clean AlN(10-10) surface, ordered monolayer of the amine C10H6F17N (R-NH2 → RNH2*, R = 1H,1H,2H,2H-perfluorodecyl), coverage 2.16 molecules nm⁻², 1 per surface cell by rev-vdW-DF2 (remark: this kind of calculation missed its lab check; protons moved, so the layer isn't quite the equation's product) => monolayer thickness (from the uncoated surface's top atom to the molecules', not counting H) 9.4 Å
bare Ir(111), ordered monolayer of the thiol C7H8S (R-SH → RS* + ½ H2, R = benzyl), 3.93 molecules per nm², 2 per cell by rev-vdW-DF2 (remark: this kind of calculation missed its lab check) => monolayer thickness (from the uncoated surface's top atom to the molecules', not counting H) 6.4 Å